DFT results

A Se-on-As substitution (Se_As) in rock-salt InAs (substituted fraction x = 1/16) was studied in r2SCAN+SOC, where its energy of substitution equals -1.23 eV.
A Nb-on-Zr substitution (Nb_Zr) in hexagonal ZrHfSbAs (space group P6₃mc) (substituted fraction x = 1/8) was studied in PET-MAD-S 1.6 (machine-learned potential), where its energy of substitution equals 1.62 eV.
Within HSE06, La substituting for Ba in BaAu3Si (space group C2/m) (1 in 6) is found to have an energy of substitution of -0.31 eV.
A Pd-on-Cu substitution (Pd_Cu) in monoclinic CuRbTe₃ (space group C2/c) (substituted fraction x = 1/6) was studied in PET-OMat-S (machine-learned potential), where its energy of substitution equals -0.51 eV.